Simulation summary

Compound	Space group	Case	Method	Result
rhombohedral TiNbO₃	R3̄	-	DFT-r2SCAN	formation energy -2.8 eV/atom
orthorhombic GeIrSe	Pca2₁	-	r²SCAN+rVV10	density 10.65 g/cm³; energy above competing phases 221 meV/atom; cohesive energy 5.07 eV/atom; states at Fermi level 0.85 per eV per atom
rhombohedral LaCo₄Sn₃Sb₉	R3	-	r²SCAN+rVV10	computed band gap 0.4 eV
cubic MoH₂	Fm3̄m	spin-orbit: if heavy	isotropic Eliashberg theory in r²SCAN	superconducting temperature by isotropic Eliashberg theory 11.7 K